DFT results

Formula	Space group	Case	Theory	Remark	Isotropic ¹⁷O hyperfine coupling a [MHz]	Axial ¹⁷O hyperfine coupling b (A∥ = a + 2b) [MHz]	Quadrupole coupling eQVzz/h of ¹⁷O [MHz]	Net spin on the atom (in its Voronoi cell) [electrons]
alpha-quartz SiO2	P3_221, trigonal	interstitial hydrogen paired with silicon-site hafnium, charge 0, spin 1/2, about C1 symmetry, nucleus: O with 2 Si at 1.61 Å, 2.46 Å from the atom with the most spin	DD-PBE0 on HSE06 geometries	this charge is never the stable one	-16.1	-2.75	-5.48	0.015